Calculated properties

Formula & System & Functional & Remark & Gibbs energy of the product complex relative to the separated reactants (25 °C) [kJ/mol] \\
\hline
the aqueous cleavage of the Ta-O bond of TaO(OH)2-OTaO(OH)2 (a cluster model of Ta2O5) by HF & 6 further explicit waters, etchant at 1 mol/L, a path on which the metal first binds the new group & r²SCAN-D4/SMD//B3LYP-D4 & this method missed its lab check; includes the metal's uptake of water; the metal may hold too few waters; forms with a further bridge, which can be much lower, were left out & -102.9 \\
the aqueous cleavage of the Si-Si bond of SiH2-SiH2 in the ring SiH2(SiH2)4 (a cluster model of amorphous silicon) by OH⁻ & 3 further explicit waters, etchant at 1 mol/L, associative path & DLPNO-CCSD(T)/CBS//B3LYP-D4 plus ωB97M-V/SMD solvation & this method missed its lab check & -80.1 \\
the aqueous cleavage of the Si-N bond of Si(OH)3-NHSiH3 (a cluster model of silicon nitride) by water & 4 further explicit waters, in pure water, associative path & ωB97M-V/C-PCM//B3LYP-D4 & this method missed its lab check & -15.4 \\
Si–N bond cleavage by aqueous HF2⁻ in the silicon nitride cluster model Si(OH)3-NHSiH3 & 1 extra explicit H2O, etchant concentration 1 mol/L, stepwise via adduct & ωB97M-V/SMD//B3LYP-D4 & this method missed its lab check; with so few waters the separated reactants lie too high, so the etchant seems too reactive & -23.7 \\